DFT results

2-atom manganese nucleus on the clean InP(110) surface, lowest form found, unreacted with the surface / rev-vdW-DF2 (remark: the same calculation in r2SCAN+rVV10 missed its lab check; an atom lies within the surface; the intact adatom is only metastable; a much lower form may have been missed; rests on an intact structure that is metastable against reacting with the surface; the heaped form may be barely stable, or a saddle) / binding energy per atom against isolated adatoms (positive if bound) 0.34 eV / energy to detach one atom as an isolated adatom 0.69 eV